[r2SCAN] MnNi5Se8 in I-4m2, Cr substitutional on Ni (Cr_Ni) (6-fold site), on 1 of 10 sublattice sites (remark: doubtful): N(E) within ~0.4 eV of EF = 0.470 states/eV per atom, spin polarization ratio near the Fermi energy = -41.46 %, total spin moment ms of the cell = 8.007 μB, maximum local spin moment = 3.944 μB
[optPBE-vdW] SnGe11 in P1, Sb substitutional on Ge (Sb_Ge) (site 9 of 11), on 1 of 33 sublattice sites: N(E) within ~0.4 eV of EF = 0.169 states/eV per atom
[HSEsol] Hf3ZrS7Te in Pm, neutral antisite Zr on the Hf sublattice (Zr_Hf) (next to 4 S), 24 atoms/cell (remark: doubtful: the average over energy may be far from the value at the Fermi level itself, and can even change the other way): N(E) within ~0.4 eV of EF = 0.077 states/eV per atom
[optB88-vdW] Cd3ZnTe4 in I-42m (remark: doubtful: it includes the strain energy of another functional's geometry): ΔEf = -0.4 eV per atom